Simulation summary

Task: estimate the r2SCAN result for a Ge dangling bond (backed by two O and one Ge) with B in place of the Ge near the interface of GeO2 on Ge(001) (model 2) (in the amorphous GeO2, 1.2 Å away from interface 1) (remark: one site in one model; one charge is only metastable; a nearby site is lower; a lower state of another sort isn't counted; the same calculation in HSE06 missed its lab check).
Answer: Fermi energy relative to the Ge VBM at which charge states +2 and +1 are equally stable -0.53 eV, Fermi energy relative to the Ge VBM at which charge states +2 and 0 are equally stable -0.90 eV and Fermi energy relative to the Ge VBM at which charge states +1 and 0 are equally stable -1.28 eV